DFT results

w-aluminium nitride, point defect Hf_{Al}, charge 0, spin 1/2, about Cs symmetry, nucleus: Al with 4 N at 1.87 to 1.89 Å, 3.26 Å from the atom with the most spin
functional: r2SCAN on HSE06 geometries
²⁷Al quadrupolar coupling constant: 1.38 MHz
N↑ − N↓ in the atom's Voronoi cell: 0.010 electrons

alpha-aluminum(III) oxide [R-3c, no. 167], Si_{Al}-Ga_{Al} pair, charge 0, spin 1/2, about C3 symmetry, nucleus: Al with 6 O at 1.83 to 2.00 Å, 3.77 Å from the atom with the most spin, mean of 3 alike
functional: HSE06
remark: this charge is never the stable one; the sign means little, as η is near 1
²⁷Al quadrupolar coupling constant: -3.27 MHz
EFG asymmetry parameter η: 0.95